Simulation summary

At the PBEsol on rescaled r²SCAN geometries level, brittle cleavage on a (111) plane containing an interstitial nitrogen layer in Ir (space group Fm-3m) (nitrogen sheet concentration 3.91/nm², equivalent to 1 in every 4 primitive planar cells, neutral supercell, split at an interlayer distance of 2.22 Å) (remark: not checked against measurements) shows a change in rigid work of separation per N atom relative to the pure crystal of -2.02 eV, an ideal cleavage strength (rigid separation, estimated at the opening where the r2SCAN stress peaks) of 39.9 GPa and a peak traction change Δσ_max/σ_max,0 relative to the pure crystal (estimated at the r²SCAN peak opening) of -10.9 %.